Calculations on the gas-phase reaction Y(NHtBu)3 → Y(NH2)(NHtBu)2 + Me2C=CH2 with r²SCAN-D4//PBE0-D3(BJ) (remark: not checked against measurements) yield a ΔrH(298 K) of 64.5 kJ mol⁻¹. Calculations on the abstraction HfI4(g) + SiH3(g) → HfI3(g) + SiH3I(g) with PW6B95-D3(BJ)//ωB97X-D3(BJ) (remark: the same calculation in ωB97M-V missed its lab check on transition metals' reaction enthalpies; strong spin-orbit coupling is left out) yield a reaction enthalpy ΔH_r (298 K) of 44.6 kJ mol⁻¹. Calculations on the gas-phase abstraction Ru(EtCp)2 + H → Ru(cyclo[C(CH2CH2)CHCHCHCH])(EtCp) + H2 with PBE0-D3(BJ)//ωB97X-D3(BJ) (remark: the same calculation in ωB97M-V missed its lab check on transition metals' reaction enthalpies) yield a reaction enthalpy ΔH_r (298 K) of -8.0 kJ mol⁻¹. Calculations on the gas-phase reaction SiF3(OMe) → SiHF3 + HCHO with r²SCAN-D4//PBE0-D3(BJ) (remark: not checked against measurements) yield a ΔrH(298 K) of 206.4 kJ mol⁻¹.